Computed values

crystal & space group & case & method & remark & local Arrhenius slope at 300 °C, as an activation energy, of the net-transport (not tracer) diffusivity of Y in the a direction [eV] & log₁₀ of the a-axis Y diffusivity for net mass transport (not the tracer diffusivity) in cm²/s at 100 °C & log₁₀ of the a-axis Y diffusivity for net mass transport (not the tracer diffusivity) in cm²/s at 300 °C & log₁₀ of the a-axis Y diffusivity for net mass transport (not the tracer diffusivity) in cm²/s at 400 °C \\
\hline
YSi & Cmcm & stoichiometric crystal & RPBE + transition-state theory with r²SCAN vibrations & the same calculation in r2SCAN missed its lab check on diffusion in compounds; a lower path may exist & 3.96 & -53.9 & -35.3 & -30.1 \\